Calculated properties

the aqueous cleavage of the Si-N bond of Si(OH)3-NH2 (a cluster model of silicon nitride) by HF, 6 further explicit waters, etchant at 1 mol/L, associative path by LC-ωPBE-D3(BJ)/SMD//B3LYP-D4 (remark: this method missed its lab check; ωB97M-V's Si-N barriers are far below those from measured etch rates) -> Gibbs energy barrier at 25 °C (largest rise from the reactants or any minimum reached first) 33.5 kJ/mol, log10 of the Eyring rate per bond in s⁻¹ (25 °C, 1 mol/L of etchant) 6.9
Si–N bond cleavage by F⁻ in the silicon nitride cluster model Si(NH2)3-NH2 in aqueous solution, 4 further explicit waters, etchant at 1 mol/L, associative path by DLPNO-CCSD(T)/CBS//B3LYP-D4 plus ωB97M-V/SMD solvation (remark: this method missed its lab check; ωB97M-V's Si-N barriers are far below those from measured etch rates) -> Gibbs energy barrier at 25 °C (largest rise from the reactants or any minimum reached first) 58.1 kJ/mol, log10 of the Eyring rate per bond in s⁻¹ (25 °C, 1 mol/L of etchant) 2.6
the aqueous cleavage of the Si-O bond of Si(OH)3-OH by acid hydrolysis with H3O⁺, 6 further explicit waters, etchant at 1 mol/L, an alternative to the lowest path found, associative path by ωB97M-V/C-PCM//B3LYP-D4 (remark: this method missed its lab check; probably too high, as the hydronium must stay beside the bond) -> Gibbs energy barrier at 25 °C (largest rise from the reactants or any minimum reached first) 68.1 kJ/mol
H2F3⁻-induced splitting of Si(CH3)(NH2)2-NHSiH3 (SiCN model cluster) at its Si–N bond under aqueous conditions, 3 further explicit waters, etchant at 1 mol/L, associative path by LC-ωPBE-D3(BJ)/SMD//B3LYP-D4 (remark: this method missed its lab check; probably overstates the barrier, as another protonated group would leave first; ωB97M-V's Si-N barriers are far below those from measured etch rates) -> Gibbs energy barrier at 25 °C (largest rise from the reactants or any minimum reached first) 39.4 kJ/mol, log10 of the Eyring rate per bond in s⁻¹ (25 °C, 1 mol/L of etchant) 5.9
two-HF pathway for Si–O cleavage in the Si(OH)F2-OSi(OH)3 model of SiO2 in aqueous solution, 3 further explicit waters, etchant at 1 mol/L, its parts already together, associative path by LC-ωPBE-D3(BJ)/SMD//B3LYP-D4 (remark: this method missed its lab check) -> Gibbs energy barrier at 25 °C (largest rise from the reactants or any minimum reached first) 37.8 kJ/mol, log10 of the Eyring rate per bond in s⁻¹ (25 °C, 1 mol/L of preassociated etchant) 6.2
Si-O bond breaking by HF(aq) in SiO2 modeled as a SiF3-OSiH3 cluster, 4 further explicit waters, etchant at 1 mol/L, associative path by PBE0-D3(BJ)/SMD//B3LYP-D4 (remark: this method missed its lab check) -> Gibbs energy barrier at 25 °C (largest rise from the reactants or any minimum reached first) 28.4 kJ/mol, log10 of the Eyring rate per bond in s⁻¹ (25 °C, 1 mol/L of etchant) 7.8
F⁻-induced rupture of the Si-O linkage in the Si(CF3)(OH)2-OSiH3 cluster (a model of a low-k film or a silane monolayer) in aqueous solution, 3 further explicit waters, etchant at 1 mol/L, associative path by PBE0-D3(BJ)/SMD//B3LYP-D4 (remark: this method missed its lab check) -> Gibbs energy barrier at 25 °C (largest rise from the reactants or any minimum reached first) 69.3 kJ/mol, log10 of the Eyring rate per bond in s⁻¹ (25 °C, 1 mol/L of etchant) 0.6
OH⁻-induced splitting of AlCl2(H2O)-AsH2 (AlAs model cluster) at its Al–As bond under aqueous conditions, 3 further explicit waters, etchant at 1 mol/L, an alternative to the lowest path found, hydrolysis by PBE0-D3(BJ)/SMD//B3LYP-D4 (remark: this method missed its lab check; the metal has fewer neighbors than in many solids, so may react far more easily than its film; the metal may hold too few waters; ωB97M-V's barriers on metals are below measured ones) -> Gibbs energy barrier at 25 °C (largest rise from the reactants or any minimum reached first) 56.0 kJ/mol
Ti-O bond scission by aqueous HF2⁻ in Ti(OH)3-OSi(OH)3 (a model cluster for Ti silicate), 3 further explicit waters, etchant at 1 mol/L, a path on which the metal first binds the new group by LC-ωPBE-D3(BJ)/SMD//B3LYP-D4 (remark: this method missed its lab check; the metal has fewer neighbors than in many solids, so may react far more easily than its film; the metal may hold too few waters; ωB97M-V's barriers on metals are below measured ones; forms with a further bridge, which can be much lower, were left out) -> Gibbs energy barrier at 25 °C (largest rise from the reactants or any minimum reached first) 22.1 kJ/mol, log10 of the Eyring rate per bond in s⁻¹ (25 °C, 1 mol/L of etchant) 8.9
Cd-Se bond breaking by H3PO4(aq) in CdSe modeled as a Cd(OH)(H2O)2-SeH cluster, 3 further explicit waters, etchant at 1 mol/L, direct path with no adduct by r2SCAN-D4/SMD//B3LYP-D4 (remark: this method missed its lab check; the metal has fewer neighbors than in many solids, so may react far more easily than its film; the metal may hold too few waters; ωB97M-V's barriers on metals are below measured ones) -> Gibbs energy barrier at 25 °C (largest rise from the reactants or any minimum reached first, even off the path) 48.8 kJ/mol, log10 of the Eyring rate per bond in s⁻¹ (25 °C, 1 mol/L of etchant) 4.2
the aqueous cleavage of the Zr-N bond of ZrF3-NH2 (a cluster model of the oxidised surface of a nitride of Zr) by water, 3 further explicit waters, in pure water, hydrolysis by ωB97M-V/SMD//B3LYP-D4 (remark: this method missed its lab check; the metal has fewer neighbors than in many solids, so may react far more easily than its film; the metal may hold too few waters; ωB97M-V's barriers on metals are below measured ones) -> Gibbs energy barrier at 25 °C (largest rise from the reactants or any minimum reached first) 45.9 kJ/mol, log10 of the Eyring rate per bond in s⁻¹ (25 °C, in pure water) 4.8
aqueous cleavage of the Ge-O bond of Ge(GeH3)3-OGeH3 (a cluster model of germanium's native oxide) by HF with H3O⁺, 3 further explicit waters, etchant at 1 mol/L, its parts already together, associative path by LC-ωPBE-D3(BJ)/SMD//B3LYP-D4 (remark: this method missed its lab check) -> Gibbs energy barrier at 25 °C (largest rise from the reactants or any minimum reached first) 14.1 kJ/mol, log10 of the Eyring rate per bond in s⁻¹ (25 °C, 1 mol/L of preassociated etchant) 10.3